First-principles data

Compound & Space group & System & Method & Result & expt. \\
\hline
LaMgSi$_2$ & I4$_1$/amd & - & r²SCAN & bulk modulus B 75 GPa & - \\
(C$_6$H$_8$N$_2$)(C$_6$Br$_2$F$_4$) & P$\bar{1}$ & - & r2SCAN+rVV10 & m$_h$* at 7° from [111] 2.9 m_e; m$_h$* at 16° from [11$\bar{1}$] 6.1 m_e; m$_h$* at 20° from [1$\bar{1}$0] 11 m_e & - \\
PbCrO$_3$ & Pm$\bar{3}$m & - & r2SCAN+U & lead electric field gradient (V$_{zz}$) 0.00 ×10²¹ V/m²; chromium electric field gradient (V$_{zz}$) 0.00 ×10²¹ V/m²; oxygen electric field gradient (V$_{zz}$) 4.42 ×10²¹ V/m²; η of the EFG at O 0.00; O quadrupolar coupling magnitude 2.74 MHz; position of the highest-frequency peak in the oxygen NQR spectrum 0.821 MHz & - \\
La$_6$BiSb$_3$Te$_2$ & C2/m & - & r2SCAN+rVV10 & distance between the nearest lanthanum and antimony atoms 3.22 Å; distance between the nearest lanthanum and bismuth atoms 3.28 Å; distance between the nearest lanthanum and tellurium atoms 3.29 Å & - \\
V6RhSn & Pm-3 & - & r²SCAN & V 3d PDOS at E$_F$ (states/eV/V atom) 0.96; Rh 4d PDOS at E$_F$ (states/eV/Rh atom) 0.44; Sn 5s PDOS at E$_F$ (states/eV/Sn atom) 0.026; Sn 5p PDOS at E$_F$ (states/eV/Sn atom) 0.14 & - \\
Cs$_2$LiCdF$_6$ & Fm$\bar{3}$m & - & r²SCAN & cell volume per atom 16.4 Å³ per atom & - \\
YAu$_4$Sb & F$\bar{4}$3m & 121Sb Mössbauer effect & r²SCAN & isomer shift (IS) at the Sb site relative to InSb -3.71 mm/s; antimony nuclear quadrupole coupling e²Qq 0.00 mm/s & - \\
YPt$_7$Sn$_2$P$_2$ & I4/mmm & - & r²SCAN & N(E$_F$) 0.30 per eV per atom & - \\
Cs3ScPu2Se6 & C2/m & - & r2SCAN+rVV10 & distance to the convex hull 12 meV atom⁻¹; cohesive energy per atom 4.35 eV per atom; calculated density 6.07 g/cm³; formation energy per atom including spin-orbit coupling -1.819 eV per atom & - \\
Rb$_4$TlBr$_5$ & I4/m & - & r2SCAN+rVV10 shifted to the HSE06 gap & n(0) 1.72; high-frequency dielectric constant ε$_∞$ 2.96; refractive index at 589 nm 1.76; long-wavelength birefringence 0.011; birefringence value (Δn) at λ = 589 nm 0.017; Abbe number 25 & - \\
orthorhombic ZnSb & Pbca & - & HSE06 & theoretical band gap E$_g$ 0.62 eV & band gap 0.56 eV (orthorhombic, 0 K) \\
C$_{17}$H$_{10}$F$_4$N$_2$ & P$\bar{1}$ & - & r2SCAN+rVV10 & electron DOS mass m$_{de}$ 6.9 m_e; N$_C$ (300 K) 4.6e+20 cm⁻³; E$_{CB2}$ − E$_{CB1}$ 0.05 eV; effective mass (holes) 17 m_e; valence-band density-of-states effective mass 11 m_e; N$_v$ at 300 K 8.6e+20 cm⁻³ & - \\